Computed values

compound & space group & case & functional & net magnetization [μB per atom] \\
\hline
NiCuO₄ & Imma & (110) facet, 4.0 Å film & r²SCAN & 0.17 \\